Simulation summary

We ran BLYP on BaSrCaB2O6 [Cm, No. 8] and found that its mean electronic relative permittivity is 3.244 and its long-wavelength refractive index (mean over directions) is 1.801. We ran SOGGA on Na2PbCdCl6 [R3] and found that its mean electronic relative permittivity is 3.491, its long-wavelength refractive index (mean over directions) is 1.869 and its birefringence (extraordinary less ordinary index) is 0.007. When K2AgSbO4 [I-4, No. 82] (ε_biax = +2% in the (001) plane, all other strains zero) is calculated with r²SCAN, the mean electronic relative permittivity is 3.248 and the long-wavelength refractive index (mean over directions) is 1.802. We ran r²SCAN on AgAlSnTe2S2 [C2, No. 5] and found that its mean electronic relative permittivity is 7.385 and its long-wavelength refractive index (mean over directions) is 2.717. When RbSr2O6I [R-3, No. 148] is calculated with GGA-PBEsol, the mean electronic relative permittivity is 3.292, the long-wavelength refractive index (mean over directions) is 1.815 and the birefringence (extraordinary less ordinary index) is 0.019. We ran r²SCAN on ordered KTa0.5Nb0.5O3 [Imm2, No. 44] and found that its mean electronic relative permittivity is 4.932 and its long-wavelength refractive index (mean over directions) is 2.221. In experiments on KTa0.5Nb0.5O3 (alloy), the refractive index is 2.275 (film, at 488 nm). When Ba2AsCl [R-3m, No. 166] (in the Ba2PCl lattice) is calculated with GGA-PBEsol (remark: doubtful), the mean electronic relative permittivity is 6.673 and the long-wavelength refractive index (mean over directions) is 2.583. When ordered Na0.5Li0.5CoO2 [R-3m, No. 166] ((1,1) superlattice) is calculated with EV93, the mean electronic relative permittivity is 6.981 and the long-wavelength refractive index (mean over directions) is 2.642.